regular Si-Si bond with added 2 H near the interface of SiO₂ on Si₀.₇₅Ge₀.₂₅(001) strained to Si, Si₀.₇₅Ge₀.₂₅ side of interface 1, d = 1.5 Å | HISS (remark: one site in one model; one charge is only metastable; the same calculation in HSE06 missed its lab check) | transition level above valence band of Si0.75Ge0.25 (+2/+1) -1.13 eV